Formula, Method, Remark, Result
elementary step HfF4* → HfF3* + F* at the Hf/N-terminated (100) surface of HfN, harmonic transition-state theory on RPBE//rev-vdW-DF2, -, "log10 of the forward rate constant in s⁻¹ (200 °C) 0.4; log10 of the forward rate constant in s⁻¹ (300 °C) 2.6; log10 of the forward rate constant in s⁻¹ (400 °C) 4.2; log10 of the backward rate constant in s⁻¹ (300 °C, per site at unit coverages) 3.8; log10 of the reaction probability per collision from the gas (300 °C) 0.0"
vapor-phase conversion of SiHCl3 and SiF4 into SiHCl2F and SiClF3 by exchange of ligands, ωB97M-V//ωB97X-D3(BJ), not checked against measurements, reaction enthalpy at 298 K 3.6 kJ/mol; Gibbs energy of reaction at 100 °C and 1 bar -4.2 kJ/mol; Gibbs energy of reaction at 200 °C and 1 bar -6.4 kJ/mol; Gibbs energy of reaction at 300 °C and 1 bar -8.5 kJ/mol; Gibbs energy of reaction at 400 °C and 1 bar -10.7 kJ/mol